When Sr2CuRuFe2Si4 (C222) is calculated with r2SCAN meta-GGA, the near-Fermi-level density of states (DOS, window half-width ≈ 0.2 eV) is 0.531 states/eV per atom, the degree of spin polarisation around EF is -25.17 % and the highest spin moment of any atom is 2.519 μ_B.

We ran r2SCAN meta-GGA on WZnAl2 (I-4m2) and found that its near-Fermi-level density of states (DOS, window half-width ≈ 0.2 eV) is 0.124 states/eV per atom.

We ran mBEEF on Nb3MoC2N2 (Pmm2) and found that its near-Fermi-level density of states (DOS, window half-width ≈ 0.2 eV) is 0.419 states/eV per atom.

When Re3SnGe2 (P6/mmm) is calculated with LDA (VWN) (remark: doubtful), the near-Fermi-level density of states (DOS, window half-width ≈ 0.2 eV) is 0.869 states/eV per atom.

We ran DFT (PBEsol) on intermetallic HfRuCoGa (F-43m) and found that its near-Fermi-level density of states (DOS, window half-width ≈ 0.2 eV) is 0.128 states/eV per atom, its Voigt–Reuss–Hill shear modulus is 99.76 GPa, its E_VRH is 258.3 GPa, its elastic stiffness coefficient c11 is 337.9 GPa, its elastic stiffness coefficient c12 is 145.5 GPa and its elastic stiffness coefficient c44 is 102.2 GPa.

We ran r2SCAN meta-GGA on BaPdP (barium palladium phosphide) (P-6m2) and found that its near-Fermi-level density of states (DOS, window half-width ≈ 0.2 eV) is 0.481 states/eV per atom, its average Fermi velocity is 5.407 10⁵ m/s, its free-carrier plasma energy averaged over all directions is 4.429 eV, its bare in-plane plasma frequency ωp,ab is 5.377 eV, its Drude ħω_p (c-axis component) is 1.012 eV and its ρ × λ (directional average) is 18.28 10⁻¹⁶ Ω m².

We ran HSE06+D3(BJ) on TaSe2 (tantalum selenide) (R-3m) (under biaxial strain of +2% in the (0001) plane) and found that its near-Fermi-level density of states (DOS, window half-width ≈ 0.2 eV) is 0.455 states/eV per atom, its average Fermi velocity is 5.987 10⁵ m/s, its strain energy is 8.676 meV atom⁻¹ and its average in-plane stress (σxx + σyy)/2 (tensile > 0) is 3.367 GPa.

When intermetallic MgZrIrCo (F-43m) (under biaxial strain of -1.5% in the (110) plane) is calculated with DFT-LDA, the near-Fermi-level density of states (DOS, window half-width ≈ 0.2 eV) is 0.358 states/eV per atom and the average Fermi velocity is 3.333 10⁵ m/s.

We ran r2SCAN meta-GGA on intermetallic BaSc2Mg (Fm-3m) and found that its near-Fermi-level density of states (DOS, window half-width ≈ 0.2 eV) is 2.096 states/eV per atom, its average Fermi velocity is 1.656 10⁵ m/s, its free-carrier plasma energy averaged over all directions is 2.448 eV and its ρ × λ (directional average) is 16.33 10⁻¹⁶ Ω m².

We ran r2SCAN+rVV10 on Sc3FeO (scandium iron oxide) (Pm-3m) and found that its near-Fermi-level density of states (DOS, window half-width ≈ 0.2 eV) is 0.939 states/eV per atom, its degree of spin polarisation around EF is 41.10 % and its highest spin moment of any atom is 2.865 μ_B.

When intermetallic Fe7Ga (I4/mmm) is calculated with AM05, the near-Fermi-level density of states (DOS, window half-width ≈ 0.2 eV) is 0.726 states/eV per atom, the degree of spin polarisation around EF is -24.39 % and the highest spin moment of any atom is 2.415 μ_B.

When intermetallic Ta3NbW4 (Cmmm) is calculated with DFT-LDA, the near-Fermi-level density of states (DOS, window half-width ≈ 0.2 eV) is 0.750 states/eV per atom.